DFT results

Na₃Ba₃Sb₂Bi [P6̄2m]
functional: PET-OMat-S (machine-learned potential)
C44: 19.93 GPa
νH: 0.230
longitudinal wave velocity of the polycrystalline aggregate: 3.096 km/s
isotropic aggregate VS: 1.833 km/s
Debye characteristic temperature from elastic data: 181.9 K

Ge₃Sn₃Si₂ [Cm], (001) biaxial strain, ε = +1.5%
functional: HSE
theoretical band gap: 0.58 eV

MnZnF₄ [Pnc2]
functional: r2SCAN50
remark: not the ground state
max. atomic spin moment ms: 4.488 μB
ΔE (vs. P1̄ phase): -1.28 meV atom⁻¹

Ni2Au3CuSn6 [P-31m]
functional: GGA-PBEsol
remark: doubtful: the average over energy may be far from the value at the Fermi level itself, and can even change the other way
DOS within ~0.4 eV of EF: 0.396 states/eV per atom